Computed values

1. Ge1 P1 Sb1 Zn1 [I2$_1$2$_1$2$_1$, No. 24]: r2SCAN mean separation ⟨d⟩ between antimony and its 4 closest neighbors 2.601 angstrom
2. ordered HfS$_{1.6}$Se$_{0.4}$, 2D sheet: LDA IP 6.25 eV
3. O5 Sc4 [I4/m, No. 87]: LDA mean density of states in a window of roughly ±0.2 eV centred on E$_F$ 0.314 states/eV per atom
4. Ga1 Ni1 O3, thin film exposing the (001) face, approximately 9 Å in thickness, {0001}-oriented with respect to the parent hexagonal axes: r2SCAN EA 5.10 eV
5. F6 Fe1 La1(001) surface [Fm$\bar{3}$m, No. 225], 12.8 Å thick: HSE06 net magnetization 0.62 μB per atom
6. Ag1 Au1 Ir2 Ti8 [I4/mmm, No. 139]: LDA mean density of states in a window of roughly ±0.4 eV centred on E$_F$ 0.639 states/eV per atom
7. Ir1 P1 S3 Se1 [C2/m, No. 12], 2D sheet, 1-layer: rVV10 heat of formation -0.25 eV/atom
8. Ta6NbMo [Cmmm], neutral Nb-on-Ta antisite (next to 8 Ta), 32-atom cell, from the pure elements: TM (remark: doubtful: it includes the strain energy of another functional's geometry) formation enthalpy -0.03 eV
9. Ag4 Cu1(100) surface [Cmcm, No. 63], 7.9 Å thick: HSE06 (remark: doubtful) mean density of states in a window of roughly ±0.2 eV centred on E$_F$ 0.207 states/eV per atom
10. FeAl5 [I4/mcm]: HISS mean density of states in a window of roughly ±0.4 eV centred on E$_F$ 0.388 states/eV per atom
11. Ge1 Nb1 Pt1(010) surface [Pnma, No. 62], 7.9 Å thick: PBEsol surface energy per unit area 2.21 J/m²
12. Cl6 Cs1 In1 V1(11$\bar{2}$0) surface [P312, No. 149], 13.0 Å thick: LDA (remark: not the ground state; doubtful: it includes the strain energy of another functional's geometry) surface energy per unit area 0.34 J/m²
13. KEuPdO3 [C2/m], (100) surface, 12.6 Å film: PBEsol surface energy per unit area 0.60 J/m²
14. Al3 Ga1 Se8 Zn2 [R$\bar{3}$m, No. 166]: r2SCAN electron effective mass m* 0.24 m₀
15. Ga1 In7 S2 Se6 [P1, No. 1], neutral vacancy on the Se sublattice (V$_{\mathrm{Se}}$) (site 3 of 6), 32-atom host supercell, chemical potentials taken from the elemental phases: r2SCAN+D3(BJ) formation enthalpy 2.53 eV
16. ordered La$_2$Br$_{2.5}$Cl$_{0.5}$ [C2/m, No. 12], neutral vacancy on the La sublattice (V$_{\mathrm{La}}$) (next to 4 Br and 2 Cl), 30-atom host supercell, chemical potentials taken from the elemental phases: PBEsol formation enthalpy 0.57 eV
17. 413 MAX phase Ti$_4$AlN$_3$, As atom occupying an Al lattice site (As$_{\mathrm{Al}}$), 25% As substitution: PBEsol calculated gap between the highest occupied and lowest unoccupied levels 0.000 eV
18. Al4 Ga2 La1 Pd1 [P4/mmm, No. 123], Au atom occupying a Pd lattice site (Au$_{\mathrm{Pd}}$), 1 out of 4: TPSS (remark: doubtful: it includes the strain energy of another functional's geometry) energy of substitution 0.96 eV
19. TiSn2Se6 [C2/m], sheet, 2 layers: rev-vdW-DF2 mean density of states in a window of roughly ±0.2 eV centred on E$_F$ 0.268 states/eV per atom
20. Mo1 Ni1 Si1(100) surface [Pnma, No. 62], 11.9 Å thick: r2SCAN+rVV10 mean density of states in a window of roughly ±0.2 eV centred on E$_F$ 0.616 states/eV per atom
21. Ag1 Cd2 Ga1 Se4 [I$\bar{4}$2m, No. 121], Ge atom occupying a Ga lattice site (Ge$_{\mathrm{Ga}}$), 1 out of 5: PBEsol (remark: doubtful: the moment doesn't fit the electron count, so bands are partly filled on this k-mesh) total spin moment m$_s$ of the cell 0.749 Bohr magnetons, highest spin moment of any atom 0.111 Bohr magnetons
22. paramontroseite VO$_2$, Cl atom occupying an O lattice site (Cl$_{\mathrm{O}}$) (site 1 of 2), 1 out of 16: MS-B86bl (remark: doubtful: it includes the strain energy of another functional's geometry) energy of substitution 2.28 eV
23. Pd1 Ta2(001) surface [Fmmm, No. 69], 12.8 Å thick: optB88-vdW vacuum work function 5.24 eV
24. Co1 Sc3 Zn2(110) surface [P4/mmm, No. 123], 9.0 Å thick: PBEsol surface energy per unit area 1.47 J/m²
25. As4 S1 Sc5 [I4/m, No. 87]: HSE06 mean density of states in a window of roughly ±0.2 eV centred on E$_F$ 0.172 states/eV per atom
26. La2 Pd1 Pt3 Sn2(11$\bar{2}$0) surface [P3m1, No. 156], 11.5 Å thick: r2SCAN surface energy per unit area 1.11 J/m²
27. H1 Nb1 S2, P atom occupying a S lattice site (P$_{\mathrm{S}}$) in a sheet, 1 out of 18: HSE06 (remark: doubtful) IP 7.12 eV
28. Ga3 In3 La2 Y1 [Amm2, No. 38]: r2SCAN calculated electronic band gap 0.00 eV
29. Mo1 W6 [C2/m, No. 12]: r2SCAN lattice parameter a 18.22 angstrom, b lattice parameter 4.481 angstrom, unit-cell edge length c 2.747 angstrom, density 17.85 g cm⁻³, average nearest-neighbor distance 2.744 angstrom, lattice angle β of the conventional cell 95.80 °
30. Ba1 Pd1 Te1 [P6$_3$/mmc, No. 194]: PBEsol calculated gap between the highest occupied and lowest unoccupied levels 0.000 eV
31. ordered SnSe$_{1.5}$Te$_{0.5}$ [Pmn2$_1$, No. 31]: HSE12s calculated electronic band gap 0.29 eV
32. Sc2ZnSnN4 [Pm], neutral Sn vacancy, 32-atom cell, from the pure elements: PBEsol formation enthalpy 7.10 eV